{"compound": "AgBiSeTe", "space_group": "R3m, No. 160", "method": "PBEsol", "remark": "doubtful: the k-points may have missed a band edge, or a crossing of bands", "conduction-band effective mass [m_e]": 0.33}
{"compound": "KLi6BiO6", "space_group": "R-3m", "system": "+0.5% uniaxial strain along [1-100]", "method": "PET-OMAD-S+D3(BJ) (machine-learned potential)", "ΔE vs. the undeformed cell [meV atom⁻¹]": 0.081, "uniaxial stress (tension positive) [GPa]": 0.498}
{"compound": "Li2NbSbO6", "space_group": "R3, No. 146", "method": "AM05", "remark": "doubtful: it includes the strain energy of another functional's geometry", "E_form [eV per atom]": -2.03}
{"compound": "MgZnSnO4", "space_group": "Pmma, No. 51", "method": "MACE-MPA-0 (machine-learned potential)", "volume [Å³ per atom]": 12.0}